First-principles data

GaAs (gallium(III) arsenide), gallium antisite on the arsenic site, charge -1, spin 1/2, about C3v symmetry, nucleus: As with 4 Ga at 2.44 to 2.48 Å, 3.95 Å from the atom with the most spin, mean of 3 alike; r2SCAN on HSE06 geometries (remark: the isotropic part lacks core polarization; in a test radical the isotropic part was over 25% off the all-electron value); Fermi contact hyperfine constant of ⁷⁵As: 43.2 MHz; b(⁷⁵As) (anisotropic hf term, A∥ = a + 2b): 13.9 MHz